Computed values

| crystal | case | theory | remark | shortest intermolecular-type (nonbonded) H···H distance, adsorbed species to surface [Å] | largest C-H bond length change upon adsorption [Å] | largest change in d(C–C) from the free to the adsorbed molecule [Å] |
|---|---|---|---|---|---|---|
| θ-TaN(0001) with a full layer of NH in the next N sites and adsorbed C2H4 | molecularly adsorbed at 1.12 per nm² | r²SCAN+rVV10 | an idealized termination | 2.12 | 0.003 | 0.001 |